Computed values

luzonite-type Ga0.75Al0.25As, Cu replacing Ga, an ordered alloy by r2SCAN meta-GGA (remark: this charge state isn't settled) -> Bader charge of the Cu atom in charge state 0 0.30 e
Ga7AlAs8 [F-43m], interstitial Cu, an ordered alloy by r2SCAN meta-GGA (remark: the guest may have taken a host atom's site) -> Bader charge of the Cu atom in charge state -1 0.17 e
(110)-oriented CuBr surface, top Cu atom (originally bonded to 3 Br) carrying 1 CO, 1.78 nm² cell by r2SCAN+rVV10 (remark: the whole slab distorted, so it may not be the real surface) -> atomic charge of Cu from Bader analysis 0.65 e, sum of the Bader charges of the ligands -0.09 e, displacement of the Cu atom toward the vacuum 0.83 Å, shortest Cu–surface bond length 2.48 Å, CN of Cu to the surface (remaining bonds, excluding ligands) 3